First-principles data

Compound  Space group  Case  Method  Conductivity effective mass of holes from the HSE06 band structure [m₀]
ordered Ga0.5Al0.5N  Pmc2_1, orthorhombic  carriers: holes  a thermal average over PBEsol's bands (fitted to HSE06's, with spin-orbit coupling)  1.759
LiTaIrIn  F-43m  carriers: holes  a thermal average over PBEsol's bands (fitted to HSE06's, with spin-orbit coupling)  0.745